Simulation summary

- tetragonal YSc2Al in P4/mmm: LDA+SOC DOS near E_F (about ±0.4 eV) 1.146 states/eV per atom
- orthorhombic Sc5Ni2Sn in Fmmm, neutral Ni-on-Sn antisite, 32 atoms/cell: DFT-r2SCAN DOS near E_F (about ±0.4 eV) 1.101 states/eV per atom
- Sr3Al2SnO9 in P-3m1, Si substituting for Al, 25% Si: r²SCAN+D3(BJ) (remark: doubtful: the average over energy may be far from the value at the Fermi level itself, and can even change the other way) DOS near E_F (about ±0.4 eV) 0.474 states/eV per atom
- tetragonal Y3CoNi2 in P4/mmm: BEEF-vdW DOS near E_F (about ±0.4 eV) 0.643 states/eV per atom, spin polarization P close to the Fermi level -0.64 %, largest local spin magnetic moment μ_spin 0.738 μB
- tetragonal Ca4RhPd3 in P4/mmm, neutral Pd vacancy (site 1 of 3), 32 atoms/cell: OFR2 DOS near E_F (about ±0.4 eV) 0.377 states/eV per atom
- tetragonal NbRhPtCu in I-4m2: DFT-PBEsol DOS near E_F (about ±0.4 eV) 0.431 states/eV per atom
- tetragonal Co3Ni4Cu in P4mm: DFT-PBEsol DOS near E_F (about ±0.4 eV) 1.197 states/eV per atom, spin polarization P close to the Fermi level -60.94 %, largest local spin magnetic moment μ_spin 1.724 μB
- trigonal Ca2Pd6Ge3 in P31m, neutral Ge-on-Pd antisite (10-fold site), 33 atoms/cell: DFT-r2SCAN DOS near E_F (about ±0.4 eV) 0.459 states/eV per atom
- LuHf2In5 in Cmmm: DFT-HSE06 DOS near E_F (about ±0.4 eV) 0.494 states/eV per atom, ΔE_mix vs. Cmmm Lu3In5 and Cmmm Hf3In5 70.02 meV per atom
- trigonal Pt2Si in P31m, Pt-site Sc (4-fold site), 1 out of 18: DFT-HSE06 DOS near E_F (about ±0.4 eV) 0.174 states/eV per atom
- fluorite-type PtAl2 in Fm-3m, Pt-site W, 1 out of 8: TM DOS near E_F (about ±0.4 eV) 0.468 states/eV per atom
- tetragonal MgIn5Se8 in I-4m2: HSE12s DOS near E_F (about ±0.4 eV) 0.196 states/eV per atom
- hexagonal BaSr2Ag6 in P6/mmm: DFT-r2SCAN DOS near E_F (about ±0.4 eV) 0.391 states/eV per atom
- tetragonal SrRhAl4Si2 in P4/mmm, Al-site Tl, 1 out of 16: DFT-HSE06 DOS near E_F (about ±0.4 eV) 0.187 states/eV per atom
- hexagonal Nb2Cr3Si in P63/mmc, Nb-site Ta, with 25% tantalum: DFT-r2SCAN DOS near E_F (about ±0.4 eV) 0.497 states/eV per atom
- rhombohedral Ta4Cr9 in R-3m: DFT-r2SCAN DOS near E_F (about ±0.4 eV) 0.806 states/eV per atom
- hexagonal Ta2CrB6 in P6/mmm: DFT-HSE06 DOS near E_F (about ±0.4 eV) 0.182 states/eV per atom, spin polarization P close to the Fermi level -0.72 %, largest local spin magnetic moment μ_spin 2.616 μB
- tetragonal Ba3Mg2Zn in P4/mmm: r²SCAN+D3(BJ)-ATM DOS near E_F (about ±0.4 eV) 0.873 states/eV per atom
- TiNi6Ga in P4/mmm: AM05 DOS near E_F (about ±0.4 eV) 0.828 states/eV per atom
- Hf2MoN3 in P-6m2: r²SCAN+SOC DOS near E_F (about ±0.4 eV) 0.516 states/eV per atom
- tetragonal CoNiP in P4/nmm: DFT-HSE06 DOS near E_F (about ±0.4 eV) 0.111 states/eV per atom
- Ta2W2Mo3P7 in P3m1: DFT-r2SCAN DOS near E_F (about ±0.4 eV) 0.340 states/eV per atom
- tetragonal Pd12Zn3Bi in P4/mmm, neutral Pd vacancy (site 2 of 5), 32 atoms/cell: r²SCAN+SOC DOS near E_F (about ±0.4 eV) 0.741 states/eV per atom
- Rh4Co5 in I4/mmm, Zn substituting for Co (next to 8 Co and 4 Rh), 1 in 15: DFT-r2SCAN DOS near E_F (about ±0.4 eV) 0.911 states/eV per atom, spin polarization P close to the Fermi level -45.33 %, total spin moment m_s of the cell 39.08 μB, largest local spin magnetic moment μ_spin 2.150 μB
- 4Ha-NbSe2, Nb-site Cd (site 3 of 3), 1 out of 12: HSE06+D3(BJ) DOS near E_F (about ±0.4 eV) 0.541 states/eV per atom
- Hf2Se3 in P21/m: DFT-PBEsol (remark: doubtful: it relaxed to a cell whose proportions differ from the given one's by over 8%) DOS near E_F (about ±0.4 eV) 0.468 states/eV per atom
- monoclinic Fe5Co3Pt8 in Pm, neutral Co-on-Fe antisite (site 4 of 5), 32 atoms/cell: DFT-r2SCAN DOS near E_F (about ±0.4 eV) 0.539 states/eV per atom, spin polarization P close to the Fermi level -46.84 %, total spin moment m_s of the cell 49.66 μB, largest local spin magnetic moment μ_spin 3.394 μB
- orthorhombic La2CuZn4Ga3 in C222: HSE03 DOS near E_F (about ±0.4 eV) 0.402 states/eV per atom
- monoclinic La2Pt2Ge3 in P21/m, Ge-site Ga (3-fold site), 1 out of 12: DFT-r2SCAN DOS near E_F (about ±0.4 eV) 0.412 states/eV per atom
- orthorhombic Ba2YPd3Sb4 in C222, Pd-site Li (4-fold site), 1 out of 9: DFT-PBEsol DOS near E_F (about ±0.4 eV) 0.322 states/eV per atom
- cubic Nb2Ru6B in Fm-3m, Nb-site W, 1 out of 8: HISS (remark: doubtful: the average over energy may be far from the value at the Fermi level itself, and can even change the other way) DOS near E_F (about ±0.4 eV) 0.276 states/eV per atom
- trigonal HfV8Mo3 in P3m1, vanadium-site Mn (site 4 of 4), 1 out of 24: DFT-PBEsol DOS near E_F (about ±0.4 eV) 0.845 states/eV per atom